Calculated properties

Within r2SCAN+rVV10 with independent particles and HSE06's gap, at 589 nm, Ba₂ZnO₂Br₂ (space group #12) (gap: HSE06, wavelength: 589, thickness: 500) is found to have a real part of the refractive index at 589 nm (provided the direct gap exceeds the photon energy) of 1.92 and a Δn at 589 nm (for hν < direct Eg) of 0.028.

Zr₅Sn₃N (space group #193) was studied in PBEsol, at 300 K with vibrations, where its mean atomic volume at room temperature from the PBEsol functional with lattice vibrations equals 19.50 A^3/atom.

Within r2SCAN, Sc2TcH2 (space group I4/mmm) is found to have a magnetization M of 0.00 μB/atom.

SrRe₂O₈ (space group #147) was studied in r2SCAN, where its static relative permittivity equals 4.8.